Computed values

According to HISS, P on Si's site with added H near the interface of SiO2 on the polar faces of 4H-SiC (5.8 Å into the 4H-SiC from interface 1, the Si face, (0001), of 4H-SiC against SiO2) (remark: one site in one model; not checked against measurements) has a binding energy (positive if bound) relative to a free H atom (charge +1 before and after) of -0.85 eV.